Calculated properties

δ-MoN (P63mc) by WC → density of states within about 0.4 eV of the Fermi level 0.387 states/eV per atom